Calculated properties

formula & space group & theory & result \\
\hline
Th₂Ru₂Pb & Cmmm & HSE06 hybrid DFT & calculated electronic band gap 0.00 eV \\
Li2TaO3 & Fddd & r2SCAN meta-GGA & electron mass parallel to the b-axis 1.4 m₀; electron effective mass along the a axis 1.9 m₀; electron effective mass me* along the c direction 13 m₀ \\
RbLiCu2Cl4 & I222 & r2SCAN+rVV10 & electron effective mass along the a axis 0.54 m₀; electron mass parallel to the b-axis 0.59 m₀; electron effective mass me* along the c direction 0.88 m₀ \\
CrMn₂Fe₅ & I4/mmm & r2SCAN meta-GGA & magnitude of CQ(Mn) 25.9 MHz; maximum manganese nuclear quadrupole resonance (NQR) frequency 7.76 MHz \\